Simulation summary

r2SCAN meta-GGA gives YBiSn2O7 (Imma) an ε$_{∞}$ (r2SCAN) of 4.68.